DFT results

compound, case, theory, remark, result
low-density non-crystalline SiO₂, "one triplet O2 molecule, guest stationary in the most stable position of one cell, its centre 3.14 Å from the nearest atom of the empty glass, nearest guest–host pair O–O at 3.15 Å", r2SCAN+rVV10, the glass is a bond-switching model; the search can miss sites where the gas takes an electron or reacts, Bader charge of the molecule -0.01 e; share of the free molecule's spin that stays on it 1; bond length in the molecule 1.225 Å; largest displacement of an atom of the glass 0.01 Å; strain energy of the glass 0.00 eV
porous organosilica glass (SiCOH) with Me/Si = 2/3 (simulation cell: Si₂₇C₁₈O₄₅H₅₄), "one Cl2 molecule, solute at rest in its lowest-energy site in one amorphous cell, centred 2.5 Å from the nearest atom of the solute-free host, minimum solute–host separation r(Cl–H) = 2.86 Å", r2SCAN+rVV10, "the glass is a bond-switching model; for the intact gas, which may also react with the glass", Bader charge of the molecule 0.00 e; bond length in the molecule 1.991 Å; largest displacement of an atom of the glass 0.46 Å; strain energy of the glass 0.02 eV
non-crystalline SiCN hydrogenated to 39 at.% H (cell formula Si₃₆N₂₂C₂₈H₅₄), "one HF molecule, solute at rest in its lowest-energy site in one amorphous cell, centred 1.75 Å from the nearest atom of the solute-free host, minimum solute–host separation r(H–N) = 1.49 Å", r2SCAN+rVV10, "the glass is a bond-switching model; for the intact gas, which may also react with the glass", Bader charge of the molecule -0.11 e; bond length in the molecule 1.020 Å; largest displacement of an atom of the glass 0.13 Å; strain energy of the glass 0.10 eV